Computed values

crystal; space group; theory; remark; result
PbZr(AsO₄)₂; I-4, #82; DFT-HSE06; -; calculated Eg^dir 3.64 eV
Sr₂CuAsS; P6₃/mmc, #194; DFT-HSE06; -; "calculated Eg^dir 1.57 eV; mass density 4.68 g/cm3"
DyOCl; P4/nmm; DFT-HSE06; 4f levels left out; calculated Eg^dir 6.42 eV
PtBr₂F₂; Cmmm, #65; DFT-HSE06; -; calculated Eg^dir 1.90 eV
elpasolite K2NaScF6; Fm-3m; HSE06+D3; -; "calculated Eg^dir 9.27 eV; mass density 2.92 g/cm3; E_hull (compound itself excluded from the hull) 6 meV/atom"
HfAuAl intermetallic; F-43m, #216; DFT-r2SCAN; -; calculated Eg^dir 0.97 eV
K3AlO3; C2/m; DFT-HSE06; -; calculated Eg^dir 4.62 eV
Na8Ir(HF2)F10; C2/m; DFT-r2SCAN; -; calculated Eg^dir 2.60 eV